{"compound": "Zr2AlSb2", "space_group": "P-4c2", "method": "r2SCAN+rVV10", "net magnetic moment [μB/atom]": 0.00}
{"compound": "VCo2Ni6Si2", "space_group": "Immm, No. 71", "method": "r2SCAN", "net magnetic moment [μB/atom]": 0.00}
{"compound": "KZn2Po2", "space_group": "P1, No. 1", "method": "r2SCAN", "net magnetic moment [μB/atom]": 0.00}
{"compound": "Be3In2O4", "space_group": "P63/mmc, No. 194", "method": "r2SCAN", "net magnetic moment [μB/atom]": 0.00}
{"compound": "GdIn2O4", "space_group": "R3m, No. 160", "method": "r2SCAN", "net magnetic moment [μB/atom]": 0.00}
{"compound": "SrSc2SiO6", "space_group": "P21/c, No. 14", "method": "r2SCAN", "net magnetic moment [μB/atom]": 0.00}
{"compound": "Na3Y2TiSe6", "space_group": "P-3m1, No. 164", "method": "r2SCAN", "remark": "the magnetic order is undecided", "net magnetic moment [μB/atom]": 0.00}
{"compound": "Pd2S", "space_group": "Immm, No. 71", "method": "r2SCAN+rVV10", "net magnetic moment [μB/atom]": 0.00}
{"compound": "CaAg2WS4", "space_group": "Imm2", "method": "r2SCAN", "net magnetic moment [μB/atom]": 0.00}
{"compound": "Sr3WTe5", "space_group": "P-1, No. 2", "method": "r2SCAN", "net magnetic moment [μB/atom]": 0.00}
{"compound": "ScGe2", "space_group": "Cmcm, No. 63", "method": "r2SCAN", "net magnetic moment [μB/atom]": 0.00}
{"compound": "Ca2CuIn", "space_group": "Pmmn, No. 59", "method": "r2SCAN", "net magnetic moment [μB/atom]": 0.00}
{"compound": "Bi2Cu2Se5", "space_group": "C2/m", "method": "r2SCAN+rVV10", "net magnetic moment [μB/atom]": 0.00}
{"compound": "Nb2RuTe6", "space_group": "C2/m, No. 12", "method": "r2SCAN+rVV10", "net magnetic moment [μB/atom]": 0.00}
{"compound": "XA-type V2FeAl", "method": "r2SCAN", "net magnetic moment [μB/atom]": 0.74}
{"compound": "ZrRuP2", "space_group": "C2/m, No. 12", "method": "r2SCAN+rVV10", "net magnetic moment [μB/atom]": 0.00}
{"compound": "BaFe2S4", "space_group": "I422, No. 97", "method": "r2SCAN", "net magnetic moment [μB/atom]": 0.00}
{"compound": "BaU2O7", "space_group": "I4/mmm, No. 139", "method": "r2SCAN+U", "net magnetic moment [μB/atom]": 0.00}
{"compound": "Ni3GeO5", "space_group": "R-3m, No. 166", "method": "r2SCAN+U", "remark": "the magnetic order is undecided", "net magnetic moment [μB/atom]": 0.06}
{"compound": "Mn13Pd7Ga", "space_group": "Imm2", "method": "r2SCAN", "net magnetic moment [μB/atom]": 0.19}
{"compound": "Cu(OH)Br", "space_group": "P21/c, No. 14", "method": "r2SCAN+rVV10", "net magnetic moment [μB/atom]": 0.00}
{"compound": "Fe6Al9Ge", "space_group": "P4mm, No. 99", "method": "r2SCAN", "net magnetic moment [μB/atom]": 0.01}
{"compound": "Ba8Y4CuW3O24", "space_group": "I4/mmm, No. 139", "method": "r2SCAN+U", "net magnetic moment [μB/atom]": 0.00}
{"compound": "Th5CdAs2Se2", "space_group": "R-3m, No. 166", "method": "r2SCAN+rVV10", "net magnetic moment [μB/atom]": 0.00}
{"compound": "BaS2", "space_group": "I4/mmm, No. 139", "method": "r2SCAN", "net magnetic moment [μB/atom]": 0.00}
{"compound": "Ca3Ni4B4N3", "space_group": "I4/mmm, No. 139", "method": "r2SCAN", "net magnetic moment [μB/atom]": 0.00}
{"compound": "NbMoO2", "space_group": "Pm, No. 6", "method": "r2SCAN", "remark": "the magnetic order is undecided", "net magnetic moment [μB/atom]": 0.17}
{"compound": "K2CoN", "space_group": "I4/mcm, No. 140", "method": "r2SCAN", "net magnetic moment [μB/atom]": 0.00}
{"compound": "PNO5", "space_group": "Cc", "method": "r2SCAN+rVV10", "net magnetic moment [μB/atom]": 0.00}
{"compound": "MnFe2Ge2", "space_group": "Pmma, No. 51", "method": "r2SCAN", "net magnetic moment [μB/atom]": 0.00}
{"compound": "Li4Ba2Fe2Al2As5P", "space_group": "Pmm2, No. 25", "method": "r2SCAN", "net magnetic moment [μB/atom]": 0.00}
{"compound": "Ru2P2Se", "space_group": "P21/c, No. 14", "method": "r2SCAN+rVV10", "net magnetic moment [μB/atom]": 0.00}